Calculations on B1 magnesium selenide (under biaxial strain of -1% in the (001) plane) with r2SCAN meta-GGA yield a strain energy per atom of 1.911 meV per atom and a direction-averaged in-plane stress σip (positive for tension) of -1.506 GPa.
With GFN1-xTB (tight binding), we obtain for C (space group Fd-3m) (+1.2% uniaxial strain along [111]) a strain energy per atom of 3.173 meV per atom and a σ (uniaxial, tension positive) of 15.12 GPa.
With r2SCAN+rVV10, we obtain for ZnIn2SnO6 (space group R3) (-2.4% strain applied along the [0001] axis) a strain energy per atom of 3.718 meV per atom and a σ (uniaxial, tension positive) of -4.117 GPa.
Calculations on Ag2TlBiCl6 (space group R3) (under biaxial strain of +2% in the (0001) plane) with vdW-DF3-opt1 yield a strain energy per atom of 1.392 meV per atom and a direction-averaged in-plane stress σip (positive for tension) of 0.436 GPa.
Calculations on h-boron nitride (biaxially strained by +2.4% in the (0001) plane, cell otherwise fixed) with DFT-LDA yield a strain energy per atom of 32.03 meV per atom and a direction-averaged in-plane stress σip (positive for tension) of 24.86 GPa.
With DFT-LDA, we obtain for SC16 gallium arsenide (+3% strain applied along the [001] axis) a strain energy per atom of 6.152 meV per atom and a σ (uniaxial, tension positive) of 3.265 GPa.
Calculations on altaite (lead telluride) (+1.5% strain applied along the [110] axis) with GFN1-xTB (tight binding) yield a strain energy per atom of 1.129 meV per atom and a σ (uniaxial, tension positive) of 0.796 GPa.
Calculations on PbCd3S4 (space group Cm) (biaxially strained by +3% in the (100) plane, cell otherwise fixed) with DFT (PBEsol) yield a strain energy per atom of 13.39 meV per atom and a direction-averaged in-plane stress σip (positive for tension) of 2.635 GPa.
With r2SCAN meta-GGA, we obtain for Ga2AlP2As (space group Cm) (+1.6% strain applied along the [100] axis) a strain energy per atom of 2.273 meV per atom and a σ (uniaxial, tension positive) of 2.156 GPa.
Calculations on InSb-IV (space group Cmcm) (+2.4% uniaxial strain along [001], other dimensions held) with r2SCAN meta-GGA (remark: doubtful) yield a strain energy per atom of 1.964 meV per atom.
With r2SCAN+D3(BJ)-ATM+SOC, we obtain for wurtzite indium arsenide (-1% strain applied along the [11-20] axis) a strain energy per atom of 0.701 meV per atom and a σ (uniaxial, tension positive) of -0.798 GPa.
With DFT (PBEsol), we obtain for GeSi3 (space group Pmmn) (+1.5% biaxial strain in the (001) plane) a strain energy per atom of 4.482 meV per atom and a direction-averaged in-plane stress σip (positive for tension) of 2.281 GPa.
Calculations on Ca2In3GaTe8 (space group Pm) (under biaxial strain of +3.6% in the (010) plane) with DFT (PBEsol) yield a strain energy per atom of 15.76 meV per atom and a direction-averaged in-plane stress σip (positive for tension) of 2.026 GPa.
With r2SCAN+D3(BJ), we obtain for Sn3SeS5 (space group P3m1) (under biaxial strain of +1.5% in the (0001) plane) a strain energy per atom of 4.978 meV per atom and a direction-averaged in-plane stress σip (positive for tension) of 2.206 GPa.
Calculations on Al3NP2 (space group P-4m2) (-1.5% strain applied along the [001] axis) with PET-MAD-S 1.6 (machine-learned potential) yield a strain energy per atom of 1.314 meV per atom and a σ (uniaxial, tension positive) of -1.625 GPa.
Calculations on Ba3SrNb2O9 (space group P-3m1) (under biaxial strain of -4.5% in the (10-10) plane) with r2SCAN+D3(BJ)+SOC yield a strain energy per atom of 38.30 meV per atom and a direction-averaged in-plane stress σip (positive for tension) of -9.215 GPa.
Calculations on chalcopyrite silver indium sulfide (-1% strain applied along the [100] axis) with SevenNet-0 (machine-learned potential) yield a strain energy per atom of 0.181 meV per atom and a σ (uniaxial, tension positive) of -0.226 GPa.
Calculations on CdSiF6 (space group R-3) (-2% biaxial strain in the (10-10) plane) with SevenNet-0 (machine-learned potential) yield a strain energy per atom of 2.286 meV per atom and a direction-averaged in-plane stress σip (positive for tension) of -1.341 GPa.
Calculations on In2Al5P3As4 (space group R3m) (-3% strain applied along the [0001] axis) with DFT (PBEsol) yield a strain energy per atom of 8.032 meV per atom and a σ (uniaxial, tension positive) of -3.658 GPa.
With PET-OMat-S (machine-learned potential), we obtain for Al5P3Sb2 (space group R3m) (under biaxial strain of -3% in the (10-10) plane) a strain energy per atom of 17.88 meV per atom and a direction-averaged in-plane stress σip (positive for tension) of -3.961 GPa.
With r2SCAN meta-GGA, we obtain for CsRbSn2O3 (space group R-3m) (biaxially strained by -2.4% in the (10-10) plane, cell otherwise fixed) a strain energy per atom of 6.015 meV per atom and a direction-averaged in-plane stress σip (positive for tension) of -1.695 GPa.
With vdW-DF, we obtain for GaPOS3 (space group P1) (uniaxial strain ∥ [001]: +2.4%, transverse dimensions constant) a strain energy per atom of 1.592 meV per atom and a σ (uniaxial, tension positive) of 0.948 GPa.
Calculations on TiSi2C3 (space group I-4m2) (+1.5% strain applied along the [001] axis) with DFT (PBEsol) yield a strain energy per atom of 1.861 meV per atom and a σ (uniaxial, tension positive) of 3.752 GPa.
With DFT (PBEsol), we obtain for NaIn3P2Te2 (space group P-4m2) (under biaxial strain of -2% in the (001) plane) a strain energy per atom of 4.728 meV per atom and a direction-averaged in-plane stress σip (positive for tension) of -1.257 GPa.
With Stillinger-Weber (force field), we obtain for HgZn4Se2Te3 (space group R3m) (+1.2% strain applied along the [11-20] axis) a strain energy per atom of 0.747 meV per atom and a σ (uniaxial, tension positive) of 0.727 GPa.
Calculations on sphalerite zinc selenide (+2.25% shear deformation between [110] and [001]) with PET-OMat-S (machine-learned potential) yield a strain energy per atom of 1.452 meV per atom and a shear stress of 0.863 GPa.
With r2SCAN+D3(BJ), we obtain for 2H-WS2 (space group P63/mmc) (-3% uniaxial strain along [1-100]) a strain energy per atom of 13.18 meV per atom and a σ (uniaxial, tension positive) of -7.896 GPa.
Calculations on Li5CuO4 (space group C2/m) (under biaxial strain of -1% in the (100) plane) with PBEsol+U yield a strain energy per atom of 0.845 meV per atom and a direction-averaged in-plane stress σip (positive for tension) of -1.514 GPa.
With optB88-vdW, we obtain for gallium tantalate (space group Cmmm) (+2% strain applied along the [010] axis) a strain energy per atom of 2.735 meV per atom and a σ (uniaxial, tension positive) of 4.115 GPa.
With DFT-LDA, we obtain for K2HgSiSe4 (space group I-42m) (+1.2% uniaxial strain along [001]) a strain energy per atom of 0.676 meV per atom and a σ (uniaxial, tension positive) of 0.878 GPa.
Calculations on Li5NBr2 (space group Immm) (+3.38% shear strain between [010] and [100]) with DFT (PBEsol) yield a strain energy per atom of 1.484 meV per atom and a shear stress of 0.836 GPa.
Calculations on Li7TaO6 (space group R3) (-2.4% strain applied along the [0001] axis) with WC yield a strain energy per atom of 2.266 meV per atom and a σ (uniaxial, tension positive) of -3.131 GPa.